Computed values

MoLi<sub>3</sub>O<sub>3</sub>Br<sub>3</sub> (space group R3) was studied in WC, where its CBM effective mass equals 1.88 m0. Within HSE06, ordered Hf<sub>0.5</sub>Ti<sub>0.5</sub>Zr<sub>2</sub>Si<sub>2</sub> (space group P4/m) ((001) plane strained biaxially by -1%) is found to have a computed bandgap of 0.00 eV. Zr2Sn2FeCo (space group P4212) was studied in PET-OMat-S (machine-learned potential), where its formation energy from the elements equals -0.37 eV/atom. Within MACE-MPA-0 (machine-learned potential), Hf<sub>2</sub>PbSrO<sub>6</sub> (space group Imm2) ((100) plane strained biaxially by -0.75%) is found to have an E<sub>strained</sub> − E<sub>unstrained</sub> of 1.608 meV per atom and an average of the two in-plane principal stresses (tension taken as positive) of -2.463 GPa. LaGaB2O6 (space group R-3) was studied in SevenNet-0 (machine-learned potential) (remark: without LO-TO splitting), where its maximum zone-center phonon frequency (no LO-TO splitting) equals 1200 1/cm. Within BLYP, ordered Si<sub>0.5</sub>Sn<sub>0.25</sub>Ge<sub>0.25</sub> (space group C2/m) (remark: doubtful: a label or description may not fit the structure that was computed) is found to have a mean atomic volume of 30.2 Å³ per atom. Within SevenNet-0 (machine-learned potential), ordered Mg<sub>0.5</sub>Hg<sub>0.5</sub>Te (space group Aem2) is found to have a S-wave velocity of the polycrystalline material of 1.408 km s⁻¹ and an elastic Debye temperature θ<sub>D</sub> of 143.2 K. Within LDA, ordered Ag<sub>2</sub>In<sub>0.5</sub>Ga<sub>0.5</sub> (space group Cmcm) ((100) plane strained biaxially by -1.5%) is found to have an average DOS within approximately ±0.4 eV of the Fermi level of 0.235 states/eV per atom. Within AM05, beta-Nb2C (space group P-31m) (at 9 GPa) is found to have an average DOS within approximately ±0.2 eV of the Fermi level of 0.436 states/eV per atom. Within r2SCAN, ordered Ga<sub>0.5</sub>Al<sub>0.5</sub>P<sub>0.625</sub>As<sub>0.375</sub> (space group Pmm2) (external pressure of 8 GPa) is found to have an optical absorption threshold at 10 per micron of 3.355 eV, a reflectivity at 589 nm of 28.05 %, a 589 nm refractive index of 3.251, a 589 nm extinction coefficient of 0.032 and a 193 nm refractive index of 1.802. Within PBEsol, Ga<sub>2</sub>CuPS<sub>2</sub> (space group I-4m2) is found to have a computed direct band gap of 0.437 eV. Within BEEF-vdW, AuCuCs<sub>2</sub>C<sub>4</sub> (space group P4/mmm) is found to have a mean atomic volume of 30.5 Å³ per atom. Within PET-MAD-S 1.6 (machine-learned potential), Y2TeS (space group R-3m) is found to have a G<sub>Hill</sub> of 39.12 GPa, a VRH-averaged elastic modulus E of 99.05 GPa, an energy relative to the P63/mmc phase of 26.98 meV per atom, an isotropic Poisson ratio (VRH) of 0.266, a longitudinal wave speed c<sub>L</sub> in a polycrystal of 4.683 km s⁻¹ and a S-wave velocity of the polycrystalline material of 2.644 km s⁻¹. BiInSb<sub>2</sub>S<sub>3</sub>Te<sub>3</sub> (space group Pm) was studied in LDA (remark: doubtful: the gap is so narrow that the bands may be inverted), where its hole effective mass (harmonic mean over directions) equals 0.412 m0. Within OFR2, Cu<sub>2</sub>SiSTe<sub>2</sub> (space group I4mm) is found to have a computed bandgap of 0.00 eV. Within PBEsol, Ni<sub>3</sub>Pt<sub>5</sub> (space group P4/mmm) (ferromagnetic) is found to have an average DOS within approximately ±0.4 eV of the Fermi level of 1.466 states/eV per atom, a spin polarization P close to the Fermi level of -31.10 % and a largest atomic spin magnetic moment of 0.772 μ_B. Pt<sub>4</sub>Pd (space group C2/m) was studied in EAM (force field), where its lowest optical phonon frequency at Γ (imaginary shown as negative) equals 78.81 1/cm. NbLi<sub>7</sub>O<sub>6</sub> (space group R3) ((11-20) plane strained biaxially by -1%) was studied in r2SCAN, where its cell length c equals 14.41 Å, its density ρ equals 3.127 g/cm3, its mean NN distance equals 1.903 Å, its shortest O–X distance (X in the first shell) equals 1.843 Å, its largest O–ligand distance in the first coordination shell equals 2.079 Å and its lattice strain Δd/d<sub>0</sub> of the (11-20) planes equals 0.838 %. Within SCAN0, BiSbTe<sub>2</sub>Se<sub>2</sub> (space group Cm) is found to have a computed direct band gap of 1.675 eV. Y2Ni3TlGe4 (space group P-4m2) was studied in PBEsol, where its average DOS within approximately ±0.2 eV of the Fermi level equals 0.346 states/eV per atom, its C<sub>11</sub> equals 163.0 GPa, its C<sub>12</sub> equals 69.83 GPa, its C<sub>13</sub> equals 97.98 GPa, its C<sub>33</sub> equals 159.7 GPa and its C<sub>44</sub> equals -13.06 GPa. Within OFR2, TiRbBr<sub>3</sub> (space group P6<sub>3</sub>/mmc) ((11-20) plane strained biaxially by -1.6%) (remark: doubtful: the k-mesh, or the interpolation on it, may be too coarse) is found to have a total magnetic moment per atom of 0.28 μB per atom. TaSr<sub>2</sub>NO<sub>3</sub> (space group Immm) was studied in PBEsol, where its computed bandgap equals 0.59 eV. BaGa2SnO6 (space group P4/mmm) was studied in MS-PBEl, where its formation energy from the elements equals -1.49 eV/atom. Zr2Si (space group Pnma) (+1.2% biaxial strain in the (001) plane) was studied in r2SCAN, where its lattice parameter a equals 7.193 Å, its b equals 3.933 Å, its cell length c equals 8.543 Å, its density ρ equals 5.786 g/cm3, its mean NN distance equals 2.764 Å and its shortest Zr–X distance (X in the first shell) equals 2.718 Å. When unstrained Zr2Si (tetragonal, I4/mcm) is measured, the density is 5.99 g/cm³ (theoretical density). Within WC, TiFeNi2 (space group I4/mmm) is found to have a formation energy from the elements of -0.32 eV/atom. Within MACE-MPA-0 (machine-learned potential), Al<sub>4</sub>Ti<sub>3</sub>Ru (space group P4/mmm) (at the lattice parameters of RuCu<sub>3</sub>Al<sub>4</sub>) is found to have a C<sub>11</sub> of 409.0 GPa, a C<sub>12</sub> of 85.38 GPa, a C<sub>13</sub> of 249.2 GPa, a C<sub>33</sub> of 187.3 GPa and a C<sub>44</sub> of 142.0 GPa. Si<sub>6</sub>H<sub>12</sub>N<sub>3</sub>OP (space group R3m) was studied in MS1 (remark: doubtful: it includes the strain energy of another functional's geometry), where its formation energy from the elements equals -0.34 eV/atom. Within PET-OMAD-S (machine-learned potential), Sn<sub>3</sub>Te (space group I-4) is found to have a bulk modulus K of 44 GPa. Within rVV10, C<sub>8</sub>H<sub>18</sub>N<sub>2</sub>Te<sub>4</sub> (space group C2/m) is found to have a CBM effective mass of 1.22 m0. Within mBEEF, PtPdCo3 (space group Imm2) is found to have a total magnetic moment per atom of 1.27 μB per atom. Within GAM, chalcopyrite ZnGeP<sub>2</sub> (ε<sub>biax</sub> = -1.5% in the (110) plane, all other strains zero) is found to have a hole effective mass (harmonic mean over directions) of 0.269 m0, an E<sub>strained</sub> − E<sub>unstrained</sub> of 5.962 meV per atom and an average of the two in-plane principal stresses (tension taken as positive) of -3.044 GPa. Experiment gives unstrained ZnGeP2 (chalcopyrite, I-42d) a hole mass of 0.5 m_e. Within r2SCAN, PbTlIBr<sub>2</sub> (space group Cmc2<sub>1</sub>) is found to have a mean atomic volume of 37.5 Å³ per atom.